Calculated properties

compound & symmetry & method & total magnetic moment per atom [μB per atom] \\
\hline
γ-GaSe & R3m & r2SCAN meta-GGA & 0.00 \\